Crystal, Symmetry, Functional, Remark, Average electron effective mass [m₀]
rhombohedral Zn2Sc3InO8, R-3m, GGA-PBEsol, -, 0.34
tetragonal CaZnO2, I4_1/amd, r²SCAN, -, 0.35
YHTeSe, Pm, rVV10, -, 0.69
NiCuC4N4, Cmcm, r2SCAN+rVV10, doubtful, 1.65
monoclinic HgGa2Se2Te2, C2, r²SCAN, doubtful, 0.19
triclinic HfZrTiTeS5, P1, HSEsol+SOC, doubtful, 0.60
monoclinic InAl3P2SbAs, Cm, r²SCAN, -, 0.25
tetragonal Cu2CdGeS4, I-42m, GGA-PBEsol, -, 0.08
rhombohedral In2Ga2AlAs5, R3m, HSE, -, 0.05
NaCaAlH6, F-43m, r²SCAN, -, 0.55
BaSBr, Immm, r²SCAN, -, 0.87
orthorhombic ordered MgS0.2Te0.8, Imm2, r²SCAN, -, 0.25